near-interface C dangling bond with three Si neighbours in SiO2 on the polar 4H-SiC surfaces, 0.8 Å into the 4H-SiC from interface 2, the C face, (000-1), of 4H-SiC against SiO2, total charge -1, reaction: C-H → bare C + H in a nearby bond
functional: HSE06 hybrid DFT
remark: one path at one site in one model; the bonds that change differ from those named; this method missed its lab check
energy of the initial state relative to the neutral passivated site alone and an electron at the conduction edge of 4H-SiC: 0.30 eV
energy of the transition state relative to the neutral passivated site alone and an electron at the conduction edge of 4H-SiC: 3.24 eV
energy of the final state relative to the neutral passivated site alone and an electron at the conduction edge of 4H-SiC: 1.01 eV